GGA-PBEsol predicts that SiSnGe2O8 in P2/m has a hole effective mass (harmonic mean over directions) of 1.401 m₀.

GGA-PBEsol predicts that BiNbO4 in Pnna (+4.5% shear strain between [100] and [010]) has a hole effective mass (harmonic mean over directions) of 2.525 m₀, a ΔE vs. the undeformed cell of 2.357 meV atom⁻¹ and a τ_shear of 1.254 GPa.

GFN1-xTB (tight binding) gives W3MoS4Se4 in P3m1 (+1.2% uniaxial strain along [1-100]) (remark: doubtful) a hole effective mass (harmonic mean over directions) of 1.791 m₀.

GGA-PBE gives ordered NaTa0.5Nb0.5O3 in #146 (remark: doubtful) a hole effective mass (harmonic mean over directions) of 2.580 m₀.